Compound & System & Functional & Remark & Proportion of the CBM wavefunction residing on Mo [%] & CB edge exchange splitting (minority spin minus majority spin) [eV] \\
\hline
Zn2SnO4 (P4122) with Mo on 25% of the Sn sites (3.1×10²¹ cm⁻³) & periodic array of neutral dopants, at the undoped r2SCAN lattice, no spin-orbit coupling & HSE06 on r²SCAN geometries & not checked against measurements & 3.3 & 0.032 \\
MgZnO$_2$ (Pmc21) with 6.25% of the Zn sites occupied by Mo (1.3×10²¹ cm⁻³) & ordered alloy, periodic array of neutral dopants, at the undoped r2SCAN lattice, site symmetry 1, no spin-orbit coupling & r2SCAN meta-GGA & not checked against measurements; another form is close in energy, and other methods may prefer it; dopant states pin the Fermi level, so the carrier count is an estimate & 17 & 0.375 \\